## clean cation-polar (A) InP(111)-2×2 surface, neutral Zn atom on In's site, in-plane supercell area 1.80 nm²
HSE06-D3(BJ)//r2SCAN+rVV10 results
remark: r2SCAN+rVV10 missed its lab check; a carrier lies partly on the slab's underside; its electronic state is in doubt
ΔE_seg, 5th atomic layer → surface layer (< 0 if favourable): -0.24 eV
segregation energy E_seg in the third atomic layer relative to the fifth (negative if favourable): -0.03 eV

## clean monoclinic ZrO2(001), ordered monolayer of the alcohol C4H10O (R-OH → RO* + H*, R = butyl, H* on a surface anion), 2.48 molecules/nm², 2 per cell
rev-vdW-DF2 results
remark: this kind of calculation missed its lab check
coating thickness t (highest atom of the surface before coating to highest atom of the monolayer, H ignored): 3.6 angstrom

## melt-quenched amorphous InGaZnO4 (quench rate 3 K/ps), O atom (neighbours Ga at 1.79 Å (which has 4 O), Zn at 1.90 Å (4 O), In at 2.15 Å (6 O)), pristine structure from quench run 5, 1 eV line broadening, absolute energy scale set by the measured peak of ZnO
LAK with a full core hole on r2SCAN geometries results
remark: not checked against measurements; a learned potential made the glass
absolute height of the 1st of 2 peaks in the oxygen K-edge absorption spectrum: 1.16 Mb
absolute height of the 2nd of 2 peaks in the oxygen K-edge absorption spectrum: 0.92 Mb

## ZrSiO4 (space group I41/amd, tetragonal), cadmium substituting for silicon (Cd_Si)
r2SCAN with HSE06 band edges results
remark: the host's gap may be too narrow; the carriers probably lie mostly on the host's atoms
trap level E_t − E_v (+2/+1): 0.88 eV
trap depth E_c − E_t (+2/+1): 5.57 eV
trap level E_t − E_v (+1/-1): 1.84 eV
trap depth E_c − E_t (+1/-1): 4.61 eV

## a-InGaZnO (In:Ga:Zn = 2:3:1), Ga atom (bonded to 4 O; 3.34 Å from the defect) at interstitial H (charge +1; as a hydroxyl; nearest metals Ga at 2.3 Å, Ga at 2.5 Å, Ga at 2.5 Å, Ga at 2.9 Å and Zn at 3.0 Å)
r2SCAN results
remark: not checked against measurements; a learned potential made the glass; includes a lasting rearrangement of the glass; without the cell's charged background, about 0.2 eV higher per unit of positive charge; with the core hole its sign may differ
Ga 1s binding energy shift in the initial-state approximation, relative to the Ga mean in the pristine film: -0.03 eV
initial-state Ga 1s core-level binding energy shift relative to the same atom in the defect-free structure: 0.06 eV

## silver adatom on rhodium (100)
r2SCAN+rVV10 results
remark: this method missed its lab check on barriers; the program warned about an electronic state
minimum activation energy for surface diffusion by hopping: 0.480 eV

## HfO2:Ca (Pca2₁, 6.25% cation-site substitution, 3.12% of O sites vacant for charge balance), 0% biaxially strained (111) film, disorder represented by a single Hf30Ca2O62 SQS, concerted polarization flip, polar and spacer layers exchanging roles
r2SCAN+rVV10 results
volume per cation at the transition state: 33.39 Å³
calculated E_g (at the transition state): 4.30 eV

## interstitial H in amorphous In-Ga-Zn oxide (In:Ga:Zn = 2:1:3), 162-atom sample no. 5
HISS + transition-state theory with r2SCAN prefactors results
remark: a learned potential made the glass; the activation energy is too high, to judge by measurements
log10 of the diffusion pre-exponential factor D_0 in cm²/s, charge state +1, 100 to 400 °C: -0.8